Formula & Symmetry & Functional & Remark & top zone-centre optical mode [cm^-1] \\
\hline
MnPdNi2 & P4/mmm, #123 & DFT (PBEsol) & without LO-TO splitting & 273 \\
ZrTaAlC & P-6m2, #187 & MACE-MPA-0 (machine-learned potential) & without LO-TO splitting & 508 \\